Computed values

+1.5%-strained surface of H3CO–Si–O–Si–Br dimers by r2SCAN ΔSCF with a full core hole -> shift of the oxygen 1s core level -0.51 eV, ΔE_B(Si 2p) of the right atom 1.62 eV
HO–Si(O)(O)–Si–OH surface dimer under +1% strain by r2SCAN ΔSCF with a full core hole -> shift of the oxygen 1s core level 0.57 eV, Si(2p) core-electron binding energy shift at the left atom 2.48 eV, ΔE_B(Si 2p) of the right atom 0.98 eV
HS–Si–S–Si–OH dimers by Quantum ESPRESSO (PBE, equivalent core) -> shift of the oxygen 1s core level -0.24 eV, Si(2p) core-electron binding energy shift at the left atom 0.90 eV, ΔE_B(Si 2p) of the right atom 1.22 eV
Cl–Si(O)(O)–S–Si–OH dimers at −2% strain by VASP (PBE, half hole) -> shift of the oxygen 1s core level -0.03 eV, ΔE_B(Si 2p) of the right atom 1.44 eV
surface made up of H2N–Si–Si(O)–H dimers by VASP (PBE, half hole) -> shift of the oxygen 1s core level -1.64 eV, Si(2p) core-electron binding energy shift at the left atom 0.38 eV
H3CO–Si(O)(O)–Si(O)–CH3 dimer under +0.5% strain by VASP (PBE, half hole) -> shift of the oxygen 1s core level 0.34 eV, Si(2p) core-electron binding energy shift at the left atom 2.49 eV, ΔE_B(Si 2p) of the right atom 0.81 eV
Si–O–Si(NH) dimer capped with H3CO (left) and OH (right) at +1.5% applied strain by r2SCAN ΔSCF with a full core hole -> shift of the oxygen 1s core level -0.05 eV, Si(2p) core-electron binding energy shift at the left atom 1.57 eV, ΔE_B(Si 2p) of the right atom 1.69 eV
Br–Si–Si–OH surface dimer under +1.5% strain by r2SCAN ΔSCF with a full core hole -> shift of the oxygen 1s core level -0.24 eV, Si(2p) core-electron binding energy shift at the left atom 0.65 eV
HO–Si(O)–O–Si–H surface dimer under +0.5% strain by Quantum ESPRESSO (PBE, equivalent core) -> shift of the oxygen 1s core level 0.39 eV, ΔE_B(Si 2p) of the right atom 1.20 eV
HO–Si–CH2–Si(O)(O)–F dimers at +1.5% strain by r2SCAN ΔSCF with a full core hole -> shift of the oxygen 1s core level -0.04 eV, ΔE_B(Si 2p) of the right atom 3.36 eV
H–Si–NH–Si–OH surface dimer under −1% strain by Quantum ESPRESSO (PBE, equivalent core) -> shift of the oxygen 1s core level 0.35 eV, Si(2p) core-electron binding energy shift at the left atom 0.95 eV
HO–Si–S–Si(O)(O)–NH2 dimers at +0.5% strain by VASP (PBE, half hole) -> shift of the oxygen 1s core level -0.81 eV, ΔE_B(Si 2p) of the right atom 3.60 eV
H3CO–Si(O)(O)–Si–OH surface dimer under +1% strain by VASP (PBE, half hole) -> shift of the oxygen 1s core level 0.41 eV, Si(2p) core-electron binding energy shift at the left atom 2.54 eV
H3C–Si–Si(O)–Br surface dimer under +1.5% strain by VASP (PBE, half hole) -> shift of the oxygen 1s core level -1.64 eV, Si(2p) core-electron binding energy shift at the left atom 0.07 eV
H–Si–Si(O)–OCH3 dimers at −0.5% strain by Quantum ESPRESSO (PBE, equivalent core) -> shift of the oxygen 1s core level 0.09 eV, Si(2p) core-electron binding energy shift at the left atom 0.12 eV
H–Si–O–Si(O)–CH3 dimers at +1% strain by Quantum ESPRESSO (PBE, equivalent core) -> shift of the oxygen 1s core level -0.50 eV, Si(2p) core-electron binding energy shift at the left atom 1.23 eV
H3C–Si(NH)–Si–OCH3 surface dimer under +1.5% strain by Quantum ESPRESSO (PBE, equivalent core) -> shift of the oxygen 1s core level -0.16 eV, Si(2p) core-electron binding energy shift at the left atom 0.41 eV
H3CO–Si(O)(O)–Si–SH surface dimer under +0.5% strain by VASP (PBE, half hole) -> shift of the oxygen 1s core level 0.30 eV, Si(2p) core-electron binding energy shift at the left atom 2.65 eV, ΔE_B(Si 2p) of the right atom 0.78 eV
F–Si–O–Si–H dimer structure by r2SCAN ΔSCF with a full core hole -> shift of the oxygen 1s core level -0.70 eV, Si(2p) core-electron binding energy shift at the left atom 1.82 eV
H-Si-O-Si(O)(O)-OH dimer structure at an applied strain of +2% by VASP (PBE, initial state) -> shift of the oxygen 1s core level -0.24 eV, Si(2p) core-electron binding energy shift at the left atom 0.46 eV, ΔE_B(Si 2p) of the right atom 1.59 eV
H3C–Si–Si(O)(O)–OH dimers by r2SCAN ΔSCF with a full core hole -> shift of the oxygen 1s core level 0.75 eV, Si(2p) core-electron binding energy shift at the left atom 0.51 eV, ΔE_B(Si 2p) of the right atom 2.69 eV
F–Si(O)(O)–CH2–Si–OH dimers at +0.5% strain by VASP (PBE, half hole) -> shift of the oxygen 1s core level 0.02 eV, ΔE_B(Si 2p) of the right atom 1.24 eV
+1% strained surface of H3C–Si–NH–Si–OCH3 dimers by r2SCAN ΔSCF with a full core hole -> shift of the oxygen 1s core level 0.06 eV, Si(2p) core-electron binding energy shift at the left atom 0.83 eV
H3CO–Si–Si(O)–Br surface dimer under +1.5% strain by VASP (PBE, half hole) -> shift of the oxygen 1s core level -0.80 eV
H–Si–Si(CH2)(O)–OCH3 dimers at −0.5% strain by Quantum ESPRESSO (PBE, equivalent core) -> shift of the oxygen 1s core level 0.61 eV, Si(2p) core-electron binding energy shift at the left atom 0.33 eV
HO–Si–NH–Si(O)–OCH3 dimer configuration (strain = −2%) by r2SCAN ΔSCF with a full core hole -> shift of the oxygen 1s core level -0.33 eV, ΔE_B(Si 2p) of the right atom 1.95 eV